According to G0W0 with the Bethe-Salpeter equation (from r2SCAN), the palladium rhenium oxide PdRe2O8 in C2/c, No. 15 has a calculated optical gap by G0W0 and the Bethe-Salpeter equation of 1.89 eV, an energy of the lowest direct exciton by G0W0 and the Bethe-Salpeter equation of 1.89 eV and a binding energy of the lowest singlet exciton on G0W0's levels of 1.39 eV.

At the G0W0 with the Bethe-Salpeter equation (from r2SCAN) level, Na2B14P2O5N14H2 in P-1 shows a calculated optical gap by G0W0 and the Bethe-Salpeter equation of 5.85 eV, an energy of the lowest direct exciton by G0W0 and the Bethe-Salpeter equation of 5.94 eV and a calculated binding energy of the exciton that the optical gap counts of 0.87 eV.

At the G0W0 with the Bethe-Salpeter equation (from r2SCAN) level, BeScAlTiO6 in Pna21, No. 33 shows a calculated optical gap by G0W0 and the Bethe-Salpeter equation of 4.65 eV, an energy of the lowest direct exciton by G0W0 and the Bethe-Salpeter equation of 4.65 eV and a calculated binding energy of the exciton that the optical gap counts of 1.37 eV.

At the G0W0 with the Bethe-Salpeter equation (from r2SCAN) level, RbBaSnNbO6 in F-43m shows a calculated optical gap by G0W0 and the Bethe-Salpeter equation of 4.13 eV, an energy of the lowest direct exciton by G0W0 and the Bethe-Salpeter equation of 4.18 eV and a calculated binding energy of the exciton that the optical gap counts of 0.84 eV.

At the G0W0 with the Bethe-Salpeter equation (from r2SCAN) level, orthorhombic magnesium silicon nitride (remark: estimated for the indirect exciton, with the direct one at 6.37 eV) shows a calculated optical gap by G0W0 and the Bethe-Salpeter equation of 5.92 eV. In experiments on it, the band gap is 5.6 eV (X-ray emission and absorption).

According to G0W0 with the Bethe-Salpeter equation (from r2SCAN), Ca4CoHf5Ti5TaO28 in P1, No. 1 has a calculated optical gap by G0W0 and the Bethe-Salpeter equation of 1.44 eV, an energy of the lowest direct exciton by G0W0 and the Bethe-Salpeter equation of 1.47 eV and a calculated binding energy of the exciton that the optical gap counts of 1.94 eV.

At the G0W0 with the Bethe-Salpeter equation (from r2SCAN) level, the radium lutetium tantalum oxide Ra2LuTaO6 in Fm-3m, No. 225 shows a calculated optical gap by G0W0 and the Bethe-Salpeter equation of 5.02 eV, an energy of the lowest direct exciton by G0W0 and the Bethe-Salpeter equation of 5.02 eV and a calculated binding energy of the exciton that the optical gap counts of 0.63 eV.

At the G0W0 with the Wannier-Mott model (from r2SCAN) level, the strontium mercury titanium oxide SrHg3Ti4O12 in Im-3, No. 204 (remark: with the binding by the Wannier-Mott model) shows a calculated optical gap by G0W0 and the Bethe-Salpeter equation of 3.10 eV and an energy of the lowest direct exciton by G0W0 and the Bethe-Salpeter equation of 3.10 eV.